DFT results

TlAsTe2 in R-3m / G₀W₀@HSE06 with spin-orbit coupling / signed inversion gap at the G0W0 level (negative when bands are inverted): 0.43 eV / G₀W₀ margin of the topological class: 0.43 eV / persistent inversion energy in the single-shot GW approximation: 0.43 eV
LaMn2GeSi in I4mm / r2SCAN / G: 62 GPa / elastic modulus: 149 GPa
Cr₂Ir₃Ti in P4/mmm / r2SCAN / theoretical bandgap energy: 0.00 eV
Cu₂O₄Ti in I4/mmm / r2SCAN / calculated density: 5.34 g/cm³ / decomposition energy (negative if stable): 379 meV per atom / atomisation energy per atom: 4.89 eV/atom / density of states at the Fermi level: 0.14 per eV per atom